Computed values

formula  symmetry  system  method  result  lab value
Gd2TaO5  P42/m  -  DFT-r2SCAN  density 8.45 g/cm³; energy above competing phases 97 meV/atom; cohesive energy 7.20 eV/atom  -
MgHfMn$_2$  Pmc2$_1$, orthorhombic  -  DFT-r2SCAN  density 7.38 g/cm³; energy above competing phases 70 meV/atom; cohesive energy 3.71 eV/atom; states at Fermi level 0.69 per eV per atom  -
LaGa$_3$O$_3$  R3m, rhombohedral  -  DFT-r2SCAN  density 5.52 g/cm³; energy above competing phases 252 meV/atom; cohesive energy 4.86 eV/atom; states at Fermi level 0.10 per eV per atom  -
TeO$_2$F  Imm2, orthorhombic  -  DFT-r2SCAN  density 4.96 g/cm³; cohesive energy 3.53 eV/atom  -
WAsO$_4$  P1, triclinic  -  r²SCAN+rVV10  density 5.98 g/cm³; energy above competing phases 36 meV/atom; cohesive energy 5.69 eV/atom  -
Fe$_9$B  P6$_3$/mmc, hexagonal  -  DFT-r2SCAN  density 7.75 g/cm³; energy above competing phases 92 meV/atom; cohesive energy 4.80 eV/atom; states at Fermi level 0.40 per eV per atom  -
Ba$_5$Pb$_2$Te$_4$  R$\bar{3}$m, rhombohedral  -  DFT-r2SCAN  density 5.75 g/cm³; energy above competing phases 5 meV/atom; cohesive energy 3.97 eV/atom; states at Fermi level 0.04 per eV per atom  -
Ca$_3$N$_2$  Pnma, orthorhombic  no spin  DFT-r2SCAN  density 2.93 g/cm³; cohesive energy 4.00 eV/atom  Ca3N2 (Ia-3): density 2.62 g/cm³
TiCN$_2$  P2/c, monoclinic  -  DFT-r2SCAN  density 3.60 g/cm³; energy above competing phases 445 meV/atom; cohesive energy 6.02 eV/atom; states at Fermi level 0.33 per eV per atom  -
VPO$_5$  P2$_1$/m, monoclinic  -  DFT-r2SCAN  density 3.20 g/cm³; energy above competing phases 166 meV/atom; cohesive energy 5.45 eV/atom  -
HfFeCu$_2$  P1, triclinic  -  DFT-r2SCAN  density 10.89 g/cm³; energy above competing phases 22 meV/atom; cohesive energy 4.87 eV/atom; states at Fermi level 0.53 per eV per atom  -
La$_2$ZnRhSe$_6$  P1, triclinic  no spin  r²SCAN+rVV10  density 6.41 g/cm³; cohesive energy 4.61 eV/atom  -
VNi3P3  P63/mcm  -  r²SCAN+rVV10  density 5.67 g/cm³; energy above competing phases 217 meV/atom; cohesive energy 4.76 eV/atom; states at Fermi level 0.51 per eV per atom  -
Ta$_2$NbN$_5$  Cmcm, orthorhombic  -  DFT-r2SCAN  density 8.51 g/cm³; energy above competing phases 3 meV/atom; cohesive energy 6.99 eV/atom  -
SrMgIn$_2$O$_5$  P$\bar{6}$m2, hexagonal  -  DFT-r2SCAN  density 5.97 g/cm³; energy above competing phases 195 meV/atom; cohesive energy 4.71 eV/atom  -
CaY$_3$H$_6$  R$\bar{3}$m, rhombohedral  -  r²SCANh  density 3.62 g/cm³; energy above competing phases 57 meV/atom  -
ZrRuP2  Cmcm  -  r²SCAN+rVV10  density 6.74 g/cm³; energy above competing phases 265 meV/atom; cohesive energy 5.80 eV/atom; states at Fermi level 0.32 per eV per atom  -
ZrO(NO$_3$)$_2$  Pc, monoclinic  -  r²SCAN+rVV10  density 2.73 g/cm³; energy above competing phases 78 meV/atom; cohesive energy 4.79 eV/atom  -
RhBF$_6$  P$\bar{1}$, triclinic  -  DFT-r2SCAN  density 3.87 g/cm³; energy above competing phases 19 meV/atom; cohesive energy 4.50 eV/atom  -
ScVWO$_7$  P1, triclinic  -  r²SCAN+rVV10  density 5.12 g/cm³; energy above competing phases 54 meV/atom; cohesive energy 6.54 eV/atom  -
m-HfO$_2$  -  -  DFT-r2SCAN  density 10.10 g/cm³; cohesive energy 7.82 eV/atom  density 10.108 g/cm³ (monoclinic, baddeleyite type, 298 K, X-ray density), cohesive energy 7.81 eV per atom (monoclinic, atomization enthalpy at 298 K, thermochemical cycle)
ordered NaCd$_{0.5}$Zn$_{0.5}$Br$_2$  I$\bar{4}$2m, tetragonal  -  DFT-r2SCAN  density 3.32 g/cm³; energy above competing phases 193 meV/atom; cohesive energy 2.36 eV/atom  -
Sr$_3$GaO$_2$  C2/m, monoclinic  -  DFT-r2SCAN  density 4.44 g/cm³; energy above competing phases 50 meV/atom; cohesive energy 4.42 eV/atom; states at Fermi level 0.21 per eV per atom  -
CoPd7S2  P1  -  DFT-r2SCAN  density 9.84 g/cm³; energy above competing phases 50 meV/atom; cohesive energy 4.10 eV/atom; states at Fermi level 0.40 per eV per atom  -